Simulation summary

clean monoclinic HfO2(-111) slab, C atom (in C4H12HfN2; bonded to 3 H and N; one of 4 alike) of the adsorbed product of the step Hf(NMe2)3* → Hf(NMe2)2* + NMe2* (earlier: Hf(NMe2)4 dissociates at its bond to NMe2), surface coverage 0.76 nm⁻² | HSE06 ΔSCF on r2SCAN+rVV10 geometries (remark: not checked against measurements; the product may have lower forms) | carbon 1s core-electron binding-energy shift relative to C bonded to 3 H and N in gaseous Hf(NMe2)4, averaged over 8 such atoms: -0.62 eV